[r2SCAN] O at the Σ13 (431) symmetric tilt grain boundary about [-111] in fcc Cu, one impurity atom per 0.98 nm² (remark: only its sign was checked against measurements): Rice-Wang change in the work of separation per solute atom (negative if embrittling) (solute at its most stable site on either fracture surface) = -0.87 eV, change in the work of separation per area (solute at its most stable site on either fracture surface) = -0.14 J/m²
[PBEsol] H at the [-111] Σ13 (431) symmetric tilt grain boundary in bcc Mo, one impurity atom per 1.01 nm² (remark: only its sign in r2SCAN was checked against measurements): Rice-Wang change in the work of separation per solute atom (negative if embrittling) (solute at its most stable site on either fracture surface) = -0.56 eV